DFT results

Within mBJ, CaZn3O4 (Amm2) (+2% biaxial strain in the (010) plane) is found to have a hole eff. mass (directional harmonic avg.) of 1.474 m₀.
Within AM05, Fe$_{2}$Co$_{2}$MnNi (P4/mmm) (on the lattice of Fe2Co2PtNi) is found to have a magnetic moment of 2.2 μ_B/atom.
Within r2SCAN meta-GGA, 19H-silicon carbide (+2.25% biaxial strain in the (11-20) plane) is found to have an out-of-plane strain normal to (11$\bar{2}$0) of -0.570 %.
Au2BrI (Amm2) (+2% biaxial strain in the (010) plane) was studied in r2SCAN+rVV10, where its N(E$_{F}$) equals 0.076 states/eV per atom.
Within GLLB-SC, an ultrathin sheet of WMoS$_{3}$Se (+1.6% uniaxial strain in its plane, at right angles to a shortest lattice vector) (remark: doubtful) is found to have a hole eff. mass (directional harmonic avg.) of 2.181 m₀.
FeCoB$_{2}$ (P2$_{1}$/m) (+1.6% biaxial strain in the (001) plane, other dimensions held) was studied in DFT (PBE) (remark: doubtful), where its strain energy per atom equals 8.215 meV atom⁻¹.
Within PET-OMat-S (machine-learned potential), MgMnSeTe (Pm) (+2% uniaxial strain along [001]) is found to have a strain energy per atom of 2.080 meV atom⁻¹ and a uniaxial stress (tension positive) of 1.469 GPa.
Cr$_{2}$OSI$_{2}$ (Pmm2) (at 1 GPa) was studied in B3LYP, where its calculated E$_{gap}$ equals 1.9 eV.